First-principles data

crystal; case; functional; remark; result
clean Rh(111) surface; gain peak (mostly the C-C stretch of CH bonded to two C and Ru) in the infrared difference spectrum (after less before, reacting groups only, field normal to the surface, 20 cm-1 line width) of the step RuCp2 → Ru(C5H5)* + C5H5*, cell area 1.0 nm²; r²SCAN+rVV10; "such values missed their lab check in r2SCAN+rVV10; the product may have lower forms"; harm. freq. 1126 1/cm
hydroxylated monoclinic HfO2(-111) slab carrying 2.3 bridging and 2.3 terminal OH groups per square nanometer; band of the scissor of CH2 bonded to C and Ga (2 modes per cell) at the reacting site after the step O-H* + GaEt3 → O-GaEt2* + C2H6, cell area 1.3 nm²; rev-vdW-DF2; "such values missed their lab check in r2SCAN+rVV10; the product may have lower forms"; intensity-weighted mean harmonic frequency 1397 1/cm
hexagonal La2O3; oxygen vacancy adjacent to an aluminum substitutional on lanthanum (V_O–Al_La), charge 0, at a 4-fold site of O, C1 but nearly Cs symmetry, local vibrational mode: the 2nd highest of 2; PBEsol at r²SCAN's lattice; "its lab check passed, but had no case like this; may lie within the host's longitudinal optical band"; harm. freq. 545 1/cm
amorphous Si3N4 slab bearing 4.3 NH2 and 4.3 NH per square nanometer of surface; "band of the rock of CH3 bonded to N (the 3rd highest in wavenumber of 4 such; 3 modes per cell) at the reacting site after the step N-H* + Hf(NMe2)4 → N-Hf(NMe2)3* + HNMe2, cell area 1.2 nm²"; r²SCAN+rVV10; "such values missed their lab check in r2SCAN+rVV10; one small patch, and a learned potential made the glass; the product may have lower forms"; "intensity-weighted mean harmonic frequency 1154 1/cm; harmonic wavenumber with deuterium substituted for hydrogen 929 1/cm"